DFT results

r²SCAN+rVV10 predicts that one Cl2 molecule in organosilicate glass (SiCOH) with two methyl groups to three Si (modelled as Si27C18O45H54) (at one cell's bottleneck, centred 1.74 Å from the nearest atom of the undisturbed glass, closest contact Cl to H 2.47 Å) (remark: not checked against measurements; the glass is a bond-switching model; for the intact gas, which may also react with the glass; what the saddle joins is unconfirmed; a lower path may be missing; the top is approximate, as no saddle converged) has a permeation activation energy EP (maximum along the most favorable pathway through the glass, measured from the free gas) of 0.32 eV, a diffusion barrier (highest point on the lowest-barrier path through the glass, relative to the lowest-energy site) of 0.79 eV and a permeation-barrier zero-point correction ΔE_ZPE of 0.03 eV. RPBE//rev-vdW-DF2 predicts that Ir(CH₂CHCH₂)(CO)₃ adsorbed on Si-terminated IrSi(011) (axes b < a < c) (remark: the same calculation in rev-vdW-DF2 missed its lab check) has an E_ads (negative if bound) of -1.02 eV and a formation energy relative to Ir(s), CH₄(g), H₂O(g) and H₂(g) of 8.90 eV. HISS gives near-interface N vacancy in Si₄O₅N₂/Si(001) (1.9 Å into the amorphous Si4O5N2 from interface 2, at a site bonded to 3 Si) (remark: one site in one model; one charge is only metastable; a lower state of another sort isn't counted; the same calculation in HSE06 missed its lab check) a Fermi energy relative to the Si VBM at which charge states 0 and -1 are equally stable of 1.76 eV. scalar-relativistic MP2 predicts that the isolated neutral Na–In diatomic system (lowest electronic state found, classical scattering by the repulsive part of the potential, by centre-of-mass energy) (remark: not checked against measurements) has a MTCS at 100 eV of 3.59 Å², a MTCS at 300 eV of 2.15 Å², a MTCS at 1000 eV of 1.05 Å² and a MTCS at 3000 eV of 0.496 Å². RPBE//r²SCAN+rVV10 predicts that the reaction 1/2 F2(g) → F(surface) on initially bare Al(111), after adsorbing 10.9 F per nm² (0.83 nm² cell) (remark: r2SCAN+rVV10 missed its lab check; a rebuilt layer, which a real surface needn't reach) has a mean differential reaction energy over the range from zero to this coverage of -4.09 eV and a mean reaction energy between 7.3 nm⁻² and this coverage of -4.09 eV. PBEsol at r²SCAN's lattice gives the Hᵢ defect in zinc-blende CdTe [F4̄3m, No. 216] (charge +1, C3v symmetry, local vibrational mode: the highest of 2, mainly a stretch of Te-H) a harmonic vibrational frequency (64-site supercell, single k-point) of 1900 cm⁻¹. PBE0-D3(BJ)//ωB97X-D3(BJ) gives gaseous TiCl3(OSiMe3) (name: trichloro(trimethylsiloxo)titanium) (remark: not checked against measurements) a vertical IE of 10.31 eV, an adiabatic ionisation potential (AIP) of 9.52 eV, a vertical EA of 1.56 eV, an EA_ad of 2.26 eV and a vertical detachment energy of the anion of 2.88 eV. r²SCAN predicts that the recoil ejection of F from the surface of rearranged form of amorphous SiO2 with F (kick along the outward normal to the F atom, which has 1 F-Si bond to the surface and is outermost, 1.45 nm² cell at 0 K) (remark: not checked against measurements; a learned potential made the glass) has an unrelaxed removal energy of neutral F (all atoms fixed) of 7.08 eV. rev-vdW-DF2//r²SCAN+rVV10 predicts that the reaction [C5H6O2]H* + Ru(EtCp)(dmpd) → [C5H6O2]Ru(EtCp)* + Hdmpd (Ru(EtCp)(dmpd) = (2,4-dimethylpentadienyl)(ethylcyclopentadienyl)ruthenium) at a full inhibitor layer of acetylacetone (enol) (bound by Hacac → C5H7O2* + ½ H2; 2.5 per nm²) on clean ruthenium (0001) surface (1.57 nm² cell) (remark: not checked against measurements) has a reaction energy from the separated reactants to the adsorbed products of 0.09 eV and a ΔE, separated reactants → separated products of 0.85 eV. r²SCAN+rVV10 predicts that the band of the antisymmetric As-Cl stretch of Cl bonded to As (one mode per cell) at the reacting site after the step AsCl3(g) → AsCl2* + Cl* (at the two atoms of one dimer (bare Si and bare Si)) on (001) face of silicon (2×1 structure, rest of the surface covered with Cl) (2.4 nm² cell) (remark: the product may have lower forms) has a harmonic vibrational frequency of 380 cm⁻¹. PBEsol ΔSCF on r²SCAN+rVV10 geometries gives a C atom (bonded to H, N and C, and to Rh of the surface; one of 2 alike) of intact adsorbed pyridine on adsorbate-free Rh(111) (coverage 1.01 per nm²) (remark: not checked against measurements) a core-level C 1s binding-energy shift (relative to C bonded to H, N and C in gaseous pyridine, after adding the adsorbate-free surface's work function) of -1.22 eV. PBEsol ΔSCF on r²SCAN+rVV10 geometries predicts that an O atom (in C3NiO3; bonded to C; one of 3 alike) of reacted Ni(CO)4 (split into C3NiO3 (on Ni and Si) and CO (on Ni)) on clean NiSi(010) (Pnma setting, b the shortest axis) (coverage 0.89 per nm²) (remark: its lab check passed, but had no case like this; the thin slab distorts; the surface is metastable, as it has a lower form; other products may be lower) has a BE(O 1s) relative to the Fermi edge with single-line experimental calibration of 532.87 eV. PBEsol + Landauer transport predicts that the Σ3 (55-7)/(-1-13)[1-10] asymmetric tilt grain boundary in rock-salt TiN (remark: the same calculation in r2SCAN missed its lab check on pure metals' clean boundaries) has a resistance-area product of 1.29 fΩ m², a mean electron reflectivity seen from the (557̄) grain of 63.2 %, a mean electron reflectivity seen from the (1̄1̄3) grain of 61.0 % and a Landauer conductance per unit area of 0.4819 ×10¹⁵ S/m². r²SCAN+rVV10 predicts that Gd-doped monoclinic HfO₂ (P21/c) with Gd on 6.25% of cation sites and charge-compensating vacancies on 1.56% of O sites (clamped to the polar phase's (001) plane at -3% biaxial strain, in its own lowest orientation, one quasi-random Hf30Gd2O63 cell) (remark: not checked against measurements) has a one third of the trace of the static dielectric tensor at fixed strain of 16.3, an out-of-plane static permittivity at fixed strain, long axis along the film normal and twofold axis in plane of 14.4, a ⟨ε∞⟩ of 4.57, a smallest principal component of the clamped static dielectric tensor of 14.1, an intermediate principal static κ at fixed strain of 16.9 and a highest principal static relative permittivity at constant strain of 17.8. r²SCAN gives sulfur hopping between interstitial positions in 4H-SiC (path: the lowest for long-range travel within one plane, charge 0) (remark: a rival form or path lies close; not checked against measurements) a lowest principal value of the elastic dipole difference, saddle point minus orientation-averaged ground state (positive = expansive) of -1.7 eV, a ΔP2 (ΔP1 ≤ ΔP2 ≤ ΔP3), principal values of the saddle-point elastic dipole minus the orientation-averaged ground-state dipole, positive = expansive of 0.2 eV and a largest principal value of the saddle-point elastic dipole tensor relative to the orientationally averaged ground-state dipole tensor (positive for lattice expansion) of 4.8 eV. RPBE//rev-vdW-DF2 gives CHNC* on Ni(111) (remark: the same calculation in rev-vdW-DF2 missed its lab check) an E_form (ref. CH₄(g), NH₃(g), H₂(g)) of 4.94 eV.